Computed values

* Cm2Sb (I4/mmm, tetragonal): r2SCAN+rVV10 R at λ = 450 nm 42 %, R at λ = 550 nm 40 %, R at λ = 633 nm 42 %, R at λ = 650 nm 43 %
* InZrSeS (R3m, rhombohedral): DFT (r2SCAN) R at λ = 450 nm 38 %, R at λ = 550 nm 39 %, R at λ = 633 nm 29 %, R at λ = 650 nm 26 %
* IrPdZn5 (P4/mmm, tetragonal): DFT (r2SCAN) R at λ = 450 nm 50 %, R at λ = 550 nm 55 %, R at λ = 633 nm 63 %, R at λ = 650 nm 67 %
* YSc2Pt (Immm): DFT (r2SCAN) R at λ = 450 nm 50 %, R at λ = 550 nm 54 %, R at λ = 633 nm 55 %, R at λ = 650 nm 55 %
* CrNi2Pt (I-4m2): DFT (r2SCAN) R at λ = 450 nm 64 %, R at λ = 550 nm 62 %, R at λ = 633 nm 62 %, R at λ = 650 nm 62 %
* Hf2Pd9In (P4/mmm): DFT (r2SCAN) R at λ = 450 nm 63 %, R at λ = 550 nm 60 %, R at λ = 633 nm 59 %, R at λ = 650 nm 59 %
* MgTaPd4 (C2/m, monoclinic): DFT (r2SCAN) R at λ = 450 nm 52 %, R at λ = 550 nm 54 %, R at λ = 633 nm 54 %, R at λ = 650 nm 53 %
* AgZn3 (P63/mmc): DFT (r2SCAN) R at λ = 450 nm 72 %, R at λ = 550 nm 65 %, R at λ = 633 nm 59 %, R at λ = 650 nm 57 %
* SrSnS2F (P4/nmm, tetragonal): DFT (r2SCAN) R at λ = 450 nm 22 %, R at λ = 550 nm 17 %, R at λ = 633 nm 24 %, R at λ = 650 nm 24 %
* BiCu3O4 (Pm-3n, cubic): r2SCAN+U R at λ = 450 nm 28 %, R at λ = 550 nm 23 %, R at λ = 633 nm 19 %, R at λ = 650 nm 19 %
* ZrIrIn (P-62m): DFT (r2SCAN) R at λ = 450 nm 52 %, R at λ = 550 nm 52 %, R at λ = 633 nm 50 %, R at λ = 650 nm 50 %
* Sr3MgPt8 (R3m, rhombohedral): DFT (r2SCAN) R at λ = 450 nm 53 %, R at λ = 550 nm 58 %, R at λ = 633 nm 61 %, R at λ = 650 nm 61 %
* Au2CuGe (P4/mmm, tetragonal): DFT (r2SCAN) R at λ = 450 nm 58 %, R at λ = 550 nm 64 %, R at λ = 633 nm 66 %, R at λ = 650 nm 67 %
* Zr5Sb (C2/m): DFT (r2SCAN) R at λ = 450 nm 53 %, R at λ = 550 nm 52 %, R at λ = 633 nm 57 %, R at λ = 650 nm 58 %
* SrPtAuGa2 (P4/nmm, tetragonal): DFT (r2SCAN) R at λ = 450 nm 67 %, R at λ = 550 nm 66 %, R at λ = 633 nm 68 %, R at λ = 650 nm 68 %
* ZrIrSi2 (Cmcm, orthorhombic): DFT (r2SCAN) R at λ = 450 nm 50 %, R at λ = 550 nm 48 %, R at λ = 633 nm 50 %, R at λ = 650 nm 52 %
* AgIn2Ga (P4/mmm, tetragonal): DFT (r2SCAN) R at λ = 450 nm 88 %, R at λ = 550 nm 87 %, R at λ = 633 nm 86 %, R at λ = 650 nm 86 %
* La2Rh5Zn2In (P4/mbm): DFT (r2SCAN) R at λ = 450 nm 43 %, R at λ = 550 nm 51 %, R at λ = 633 nm 53 %, R at λ = 650 nm 54 %
* IrGaB (Cmcm, orthorhombic): DFT (r2SCAN) R at λ = 450 nm 44 %, R at λ = 550 nm 45 %, R at λ = 633 nm 46 %, R at λ = 650 nm 46 %
* Y2VRu3 (P63/mmc): DFT (r2SCAN) R at λ = 450 nm 62 %, R at λ = 550 nm 60 %, R at λ = 633 nm 62 %, R at λ = 650 nm 62 %
* TiMoZn6 (P4/mmm): DFT (r2SCAN) R at λ = 450 nm 45 %, R at λ = 550 nm 44 %, R at λ = 633 nm 42 %, R at λ = 650 nm 43 %
* DyNiGe2 (Cmcm): DFT (r2SCAN) R at λ = 450 nm 48 %, R at λ = 550 nm 47 %, R at λ = 633 nm 50 %, R at λ = 650 nm 50 %
* Pd4CuAl5 (P4/mmm, tetragonal): DFT (r2SCAN) R at λ = 450 nm 43 %, R at λ = 550 nm 37 %, R at λ = 633 nm 67 %, R at λ = 650 nm 70 %
* Ca2Mg3Rh2 (C2/m, monoclinic): DFT (r2SCAN) R at λ = 450 nm 51 %, R at λ = 550 nm 55 %, R at λ = 633 nm 60 %, R at λ = 650 nm 61 %